Simulation summary

Ir(111) (clean surface), surface Ir atom (bonded to 9 Ir, and to N of the adsorbate; 0.1 Å above the adsorbate-free surface's top heavy atom; one of 2 alike) beside intact adsorbed Sn(NMe2)4, θ = 0.98 nm⁻²
functional: r²SCAN+rVV10
remark: partly dissociated, with a bond stretched by over 18%; at best metastable, as a reacted form is lower
shortest bond length Ir-Ir: 2.70 Å
longest bond length Ir-Ir: 2.78 Å
bond length Ir-N (to the adsorbate): 2.11 Å